Computed values

Crystal & Space group & System & Functional & Remark & Result & experimental value \\
\hline
BiIn$_{6}$Sb$_{2}$Se$_{3}$ & C2/m & - & DFT-LDA & - & average volume per atom 26 Å³/atom & - \\
HgSbP & P3m1 & - & DFT (PBEsol) & - & frequency of the lowest Γ-point optical mode (negative values denote imaginary frequencies) 75.47 cm⁻¹ & - \\
LaO2 & C2/m & - & MVS & - & calculated electronic band gap 4.0 eV & - \\
SrZn3Ga2 & P6/mmm & neutral Zn vacancy, 36-atom cell & r2SCAN meta-GGA & - & average displacement of first-nearest-neighbor atoms away from the defect site -0.077 Å; maximum displacement of a host atom from its unrelaxed position 0.183 Å & - \\
AlGaCu$_{2}$O$_{4}$ & Imm2 & $\mathrm{Pb_{Cu}}$ (site 2 of 3), 1 in 8 & r2SCAN+rVV10 & - & substitution energy 1.4 eV & - \\
CdZnS2 & Pmc21 & (010) surface, 6.9 Å film & r2SCAN+D3(BJ) & - & IP 6.1 eV & - \\
CuSrGe & I4$_{1}$md & (110) face, 12.1 Å film & SG4 & doubtful: it includes the strain energy of another functional's geometry & surface energy per unit area 0.9 J m-2 & - \\
SnMnTl$_{2}$Br$_{6}$ & R$\bar{3}$ & - & DFT (PBEsol) & doubtful & m$_{e}$* 0.86 m_0 & - \\
ScBiO3 & P21/c & (001) surface, 15.0 Å film & HISS & - & E$_{vac}$ − E$_{CBM}$ 1.9 eV & - \\
MgGeP$_{2}$ (magnesium germanium diphosphide) & P$\bar{4}$m2 & $\mathrm{Va_{P}}$ (q = 0), 32-atom cell, from the pure elements & PET-OMAD-S+D3(BJ) (machine-learned potential) & - & energy of formation 1.4 eV & - \\
V2NbTa2C5 & R-3m & neutral V-on-Ta antisite, 40-atom cell & r2SCAN meta-GGA & - & average displacement of first-nearest-neighbor atoms away from the defect site -0.035 Å; maximum displacement of a host atom from its unrelaxed position 0.121 Å & - \\
Mn2Pt9Sn & P4/mmm & Ti substituting for Mn, 1 in 4 & r2SCAN+rVV10 & - & substitution energy -1.9 eV & - \\
Mg$_{2}$GeSe$_{4}$ & I$\bar{4}$2m & - & RS-DDH & - & calculated largest gap near E$_{F}$ 3.341 eV; calculated HOMO-LUMO gap 3.341 eV & Mg2GeSe4 (orthorhombic, Pnma): band gap = 2.02 eV (single crystal) \\
Al$_{5}$P$_{3}$Sb$_{2}$ & Imm2 & (100) face, 8.1 Å film & r2SCAN meta-GGA & - & IP 5.6 eV & - \\
Ge3Si2C & P3m1 & (11-20) surface, 3.7 Å film & GAM & doubtful: it includes the strain energy of another functional's geometry & surface energy per unit area 0.2 J m-2 & - \\
SnBa$_{3}$N & Pm$\bar{3}$m & $\mathrm{Va_{N}}$ (q = 0), 40-atom cell, from the pure elements & r2SCAN meta-GGA & - & energy of formation -1.2 eV & - \\
Sc$_{4}$GeN$_{3}$ & P6$_{3}$/mmc & - & r2SCAN+SOC & - & formation energy -1.8 eV/atom & - \\
MoTa$_{3}$ & P4/nmm & (100) face, 9.7 Å film & r2SCAN meta-GGA & - & surface energy per unit area 3.1 J m-2 & - \\
Al$_{2}$In$_{2}$AsSb$_{3}$ & Cm & $\mathrm{As_{Al}}$ (q = 0) (site 2 of 4), 48-atom cell & SCAN+rVV10 & - & calculated HOMO-LUMO gap 0.000 eV & - \\
CaMgSb2 & - & (100) film, about 9 Å thick ({100} on the underlying tetragonal axes) & HSE06 hybrid DFT & - & calculated E$_{g}$^dir 0.499 eV & - \\
IrNb$_{8}$ & Fmmm & (010) face, 9.7 Å film & PBEsol+DMFT & - & largest long-lived d-shell local moment in the paramagnetic state 0.300 μ_B; largest instantaneous d-shell moment m$_{inst}$ 1.831 μ_B; quasiparticle mass renormalization 1.139 & - \\
Ta3Nb2Mo2P7 & P3m1 & neutral Mo vacancy (site 1 of 2), 42-atom cell, from the pure elements & r2SCAN meta-GGA & - & energy of formation 3.2 eV & - \\
SnNiPdTi & F$\bar{4}$3m & - & r2SCAN+rVV10 & - & formation energy -0.5 eV/atom & - \\
VBaKF$_{6}$ & P3m1 & $\mathrm{Va_{F}}$ (q = 0) (site 2 of 2), 27-atom cell, from the pure elements & optB88-vdW & doubtful: it includes the strain energy of another functional's geometry & energy of formation 5.6 eV & - \\
In$_{4}$PAsSb$_{2}$ & P$\bar{4}$m2 & $\mathrm{In_{Sb}}$ (q = 0), 32-atom cell & r2SCAN meta-GGA & - & average displacement of first-nearest-neighbor atoms away from the defect site -0.003 Å; maximum displacement of a host atom from its unrelaxed position 0.092 Å & - \\
Mo$_{2}$TlPrO$_{8}$ & P4/nnc & $\mathrm{W_{Mo}}$, 1 in 4 & Hartree-Fock & - & net μ$_{spin}$ per cell 4 μ_B; maximum site-projected spin moment 1.936 μ_B & - \\
Ga$_{4}$Sc$_{3}$Ge$_{2}$ & P$\bar{6}$2m & (10$\bar{1}$0) face, 17.8 Å film & r2SCAN+SOC & doubtful: it includes the strain energy of another functional's geometry & surface energy per unit area 1.0 J m-2 & - \\
InNbO4 & C2/m & - & HSE06 hybrid DFT & - & cell length a 13.24 Å; b lattice parameter 3.871 Å; unit-cell parameter c 6.950 Å; mass density 5.308 g/cm^3; mean nearest-neighbor separation 1.932 Å; conventional unit cell angle β 107.3 ° & - \\
V$_{2}$MgSr$_{2}$O$_{8}$ & R$\bar{3}$m & - & HSE06+BSE & - & lowest direct exciton binding energy 1.857 eV; E$_{opt}$ (first bright exciton) 3.637 eV; n$_{BSE}$(589 nm) 2.042 & - \\
MgZnScAs2 & P3m1 & - & HISS & - & calculated electronic band gap 0.0 eV & - \\
InLa$_{8}$Mg$_{2}$ & C2/m & (001) face, 22.8 Å film & SOGGA & - & near-Fermi-level density of states (DOS, window half-width ≈ 0.2 eV) 1.227 states/eV per atom & - \\
InPdCa$_{4}$ & C2/c & (010) face, 13.8 Å film & r2SCAN+rVV10 & - & work function Φ 3.1 eV & - \\